r2SCAN+rVV10 run on AuSe2O5 (C2/c) finished: mean Au on-site force constant = 218 N/m, mean Se on-site force constant = 479 N/m, mean O on-site force constant = 209 N/m
r²SCAN run on Rb2Se2O7 (C2/c, #15) finished: mean Rb on-site force constant = 36 N/m, mean Se on-site force constant = 926 N/m, mean O on-site force constant = 263 N/m
r²SCAN run on CaLaO(BO3) (Pnma, #62) finished: mean Ca on-site force constant = 122 N/m, mean La on-site force constant = 233 N/m, mean B on-site force constant = 577 N/m, mean O on-site force constant = 245 N/m
r²SCAN run on YCuSi (P63/mmc) finished: mean Y on-site force constant = 101 N/m, mean Cu on-site force constant = 105 N/m, mean Si on-site force constant = 134 N/m
r²SCAN run on orthorhombic BaSiO3 finished: mean Ba on-site force constant = 90 N/m, mean Si on-site force constant = 746 N/m, mean O on-site force constant = 293 N/m
r²SCAN run on V3Fe (Pm-3n) finished: mean V on-site force constant = 166 N/m, mean Fe on-site force constant = 174 N/m
r²SCAN run on brannerite CdV2O6 finished: mean Cd on-site force constant = 135 N/m, mean V on-site force constant = 585 N/m, mean O on-site force constant = 241 N/m
r²SCAN run on MgRh2SnO6 (R3, #146) finished: mean Mg on-site force constant = 160 N/m, mean Rh on-site force constant = 474 N/m, mean Sn on-site force constant = 401 N/m, mean O on-site force constant = 241 N/m